Computed values

According to PET-OMAD-S (machine-learned potential), Cd2S3Te3Zn4 (space group P3m1) has a cell volume per atom of 25.3 Å³/atom.
According to r2SCAN, NbTa2W3 (space group P-3m1) has a theoretical density of 16.61 g/cm3, an average distance from each atom to its closest neighbor of 2.762 Å, a unit-cell edge length a of 4.567 Å, a c-axis length of 5.569 Å and an average of the 8 shortest interatomic distances from the Nb site of 2.794 Å.
According to PBEsol, Ni2SnY2 (space group Immm) (remark: without LO-TO splitting) has a maximum zone-center phonon frequency (no LO-TO splitting) of 212 1/cm.
At the PBEsol level, ordered SnS1.75Se0.25 (space group R3m) (at a pressure of 3 GPa) shows a lowest zone-centre optic mode frequency (negative when imaginary) of 52.09 1/cm, a κl,avg (300 K) of 6.495 W/mK, a lattice contribution to the thermal conductivity normal to the c axis at 300 K of 6.292 W/mK, a lattice thermal conductivity κL along c at 300 K of 6.901 W/mK and an orientation-averaged phonon thermal conductivity at 300 K for isotopically pure material of 6.613 W/mK.